DFT results

According to r²SCAN, tetragonal ZnCuLa$_{2}$As$_{2}$O$_{2}$ (space group P$\bar{4}$m2, no. 115) (calculated at 600 K) has a frequency at which the normalised accumulated lattice thermal conductivity reaches 50% of 62 1/cm and a frequency at which the normalised accumulated lattice thermal conductivity reaches 90% of 374 1/cm.

At the r²SCAN level, monoclinic SrNaBO$_{3}$ (space group P2$_{1}$/c, no. 14) (calculated at 300 K) shows a frequency at which the normalised accumulated lattice thermal conductivity reaches 50% of 70 1/cm and a frequency at which the normalised accumulated lattice thermal conductivity reaches 90% of 253 1/cm.

According to r²SCAN, columbite-type Nb$_{2}$MgO$_{6}$ (calculated at 600 K) has a frequency at which the normalised accumulated lattice thermal conductivity reaches 50% of 76 1/cm and a frequency at which the normalised accumulated lattice thermal conductivity reaches 90% of 258 1/cm.

According to r²SCAN, monoclinic CrBaTeO$_{6}$ (space group C2, no. 5) (calculated at 600 K) has a frequency at which the normalised accumulated lattice thermal conductivity reaches 50% of 58 1/cm and a frequency at which the normalised accumulated lattice thermal conductivity reaches 90% of 239 1/cm.

At the r²SCAN level, monoclinic Na$_{2}$Si$_{2}$O$_{5}$ (space group P2$_{1}$/c, no. 14) (calculated at 600 K) shows a frequency at which the normalised accumulated lattice thermal conductivity reaches 50% of 73 1/cm and a frequency at which the normalised accumulated lattice thermal conductivity reaches 90% of 614 1/cm.

At the r²SCAN level, yavapaiite-type BaGeP$_{2}$O$_{8}$ (space group C2/m, no. 12) (calculated at 600 K) shows a frequency at which the normalised accumulated lattice thermal conductivity reaches 50% of 102 1/cm and a frequency at which the normalised accumulated lattice thermal conductivity reaches 90% of 430 1/cm.

According to r2SCAN+rVV10, rhombohedral TaCu$_{3}$Te$_{3}$Se (space group R3m, no. 160) (calculated at 300 K) has a frequency at which the normalised accumulated lattice thermal conductivity reaches 50% of 32 1/cm and a frequency at which the normalised accumulated lattice thermal conductivity reaches 90% of 57 1/cm.

At the r²SCAN level, monoclinic PrSO$_{5}$H (space group P2$_{1}$/c, no. 14) (calculated at 300 K) shows a frequency at which the normalised accumulated lattice thermal conductivity reaches 50% of 53 1/cm and a frequency at which the normalised accumulated lattice thermal conductivity reaches 90% of 162 1/cm.